Calculated properties

Compound & Space group & Functional & Result \\
\hline
BaSeSO6 & R3 & rVV10 & density 2.886 g/cm³; mean distance to the nearest neighbour 1.695 Å; lattice constant a 6.387 Å; mean distance from S to its 3 nearest neighbours 1.474 Å; mean distance from Se to its 3 nearest neighbours 1.676 Å \\
Al4AsTe3 & I4/mmm & DFT (r2SCAN) & density 5.059 g/cm³; mean distance to the nearest neighbour 2.751 Å; lattice constant a 5.679 Å; lattice constant c 11.51 Å; mean distance from the Te site to its 6 nearest neighbours 2.890 Å \\